Compound & Symmetry & Case & Theory & Remark & Result \\
\hline
amorphous In-Ga-Zn-O (In:Ga:Zn = 4:1:1) & - & In atom (bonded to 6 O; to 5 O without the defect; 2.73 Å from the defect) at an O vacancy holding two H (charge +2; as one H on metal and a hydroxyl; the missing O was bonded to 4 In; nearest metals In at 2.1 Å, In at 2.2 Å, In at 2.3 Å, In at 2.7 Å and In at 3.6 Å) & HSE06 on r2SCAN geometries & such values missed their lab check, which had only other elements; a learned potential made the glass; includes a lasting rearrangement of the glass & indium-115 quadrupolar coupling C_Q 349 MHz \\
molybdenum & Im3̄m, cubic & unsupported 2.9-nm-thick nanosheet with (110) faces, made, 13 layers of atoms, upper face decorated with ordered nitrogen adatoms (7.1 nm⁻²), J ∥ [001], T = 300 K & RPBE on rescaled r2SCAN geometries & not checked against measurements & ballistic electrical conductance per unit width with a rigid -0.2 eV shift of the Fermi level 35.5 G₀/nm; ballistic electrical conductance per unit width with a rigid -0.1 eV shift of the Fermi level 35.1 G₀/nm; ballistic electrical conductance per unit width with a rigid +0.1 eV shift of the Fermi level 33.6 G₀/nm; ballistic electrical conductance per unit width with a rigid +0.2 eV shift of the Fermi level 37.9 G₀/nm \\
surface reaction RuO₂_ads → RuO_ads + O_ads on Ru(0001) with 3.9 × 10¹⁴ cm⁻² of preadsorbed CO & - & supercell area of 1.02 nm² & rev-vdW-DF2 & - & Ru–O distance in the transition state, breaking bond 2.78 angstrom; magnitude of the imaginary frequency at the transition state in the rigid-slab approximation 128 cm⁻¹; q_Bader(ads) at the TS -1.23 e; zero-point energy contribution to the forward activation barrier -0.01 eV \\
O vacancy close to the Si(001)/Si₄O₅N₂ interface & - & depth 1.3 Å from interface 2 into amorphous Si₄O₅N₂, site bonded to 2 Si, EF at VBM(Si), relative to gas-phase O₂ molecules & r2SCAN & one site in one model; not checked against measurements & defect formation energy E_f for q = +2 7.25 eV; defect formation energy E_f for q = +1 6.88 eV; defect formation energy E_f for q = 0 5.09 eV \\